DFT results

Formula	Space group	Method	⟨dNN⟩ (Sc site, 4-fold coordination) [Å]
In4ScAl3N8	Cm	PBE	2.120
Sc2GaN3	Cm	PBEsol	2.117
In2ScAlN4	Pm	PBEsol	2.095
GaSc2BN4	Pm	PBE	2.056
Sc2AlGaN4	Pm	PBE	2.087
In4Ga3ScN8	Pm	PBE	2.095
ScGa2AlN4	Pm	PBE	2.076